At the PET-OMat-S (machine-learned potential) level, orthorhombic BaCoRh₄P₂ in Immm shows a polycrystalline shear modulus in the Voigt-Reuss-Hill approximation of 59.76 GPa, a VRH Young's modulus of 156.2 GPa, a ν_H of 0.307, a v_L (polycrystal) of 4.974 km s⁻¹, an isotropic aggregate V_S of 2.625 km s⁻¹ and an elastic Debye temperature θ_D of 346.5 K.
According to MACE-MPA-0 (machine-learned potential), cubic HfCoCu₄ in F-43m has an incompressibility of 155 GPa.
At the DFT (PBEsol) level, orthorhombic GaAl₂PAs₂ in Imm2 shows a longest center-to-vertex distance in the As coordination polyhedron of 2.459 Å.
At the DFT (LDA) level, cubic SbBi₃ in Im-3m shows a mean atomic volume of 31.5 Å^3/atom.
According to DFT (PBEsol), IrMn in P4/mmm (+1.5% biaxial strain in the (001) plane, other dimensions held) (remark: doubtful) has a magnetocrystalline anisotropy energy (MAE, easy axis positive) of 0.451 meV/atom and a uniaxial magnetocrystalline anisotropy constant K_u (positive for easy axis) of 5.536 MJ/m³.
At the r2SCAN+rVV10 level, V2FeIr3 in Cmmm (remark: doubtful: it includes the strain energy of another functional's geometry) shows a ΔH_f of -0.47 eV/atom.
At the DFT (PBEsol) level, BaZnSb2 in P4/nmm (+1.6% biaxial strain in the (001) plane) (remark: doubtful) shows a density of states within about 0.2 eV of the Fermi energy of 0.171 states/eV per atom.
At the RPA@r2SCAN level, rhombohedral Sc₄PdNi₃ in R-3m shows a ΔH_f of -0.58 eV/atom.
At the HSE12 level, monoclinic Ba₃Cu₆SiGe₂ in C2/m shows a mean atomic volume of 22.2 Å^3/atom.
According to DFT (PBEsol), Ag2HgSiSeTe3 in P1 has a total energy minus that of the Cm configuration in which 67% of pairs are unlike of 59.93 meV/atom.
At the DFT (PBEsol) level, orthorhombic ZrNbVN₃ in Imm2 ((001) in-plane biaxial strain of -2.4%) shows a magnetization M of 0.01 Bohr magnetons per atom.
At the DFT (r2SCAN) level, Ti5C3P2 in R-3m shows a lattice parameter along the a axis of 3.173 Å, a c lattice constant of 41.60 Å, a D_calc of 4.633 g/cm^3 and a mean NN distance of 2.228 Å.